Crystal & Symmetry & System & Theory & Remark & Result \\
\hline
TiPtGe2 & Pmc21 & (010) surface, 6.4 Å film & PBEsol & - & average DOS within approximately ±0.2 eV of the Fermi level 0.695 states/eV per atom \\
Co$_3$Pt$_3$Ni$_2$ & Immm & (100) surface plane, thickness t = 5.4 Å & PBEsol & - & average DOS within approximately ±0.2 eV of the Fermi level 1.468 states/eV per atom; spin polarisation near the Fermi level -72.35 %; largest on-site spin moment 2.088 Bohr magnetons \\
Ti3CN2 & P4/nmm & (100) surface, 9.0 Å film & HSE06 & doubtful: it includes the strain energy of another functional's geometry & surface energy 3.29 J/m² \\
Ba$_2$BiTaO$_6$ & R$\bar{3}$ & $\mathrm{Zr_{Ta}}$, 1 in every 4 substituted & r2SCAN-L & doubtful: it includes the strain energy of another functional's geometry & substitution energy E$_{sub}$ 0.61 eV \\